an O vacancy near the interface of amorphous HfO2 on monolayer WSe2, 1.5 Å into the amorphous HfO2 from interface 2, at a site bonded to 3 Hf / r²SCAN+rVV10 (remark: one site in one model; one charge is only metastable; the same calculation in HSE06 missed its lab check) / trap energy above the valence band of 1L WSe2, +1/0 transition 1.62 eV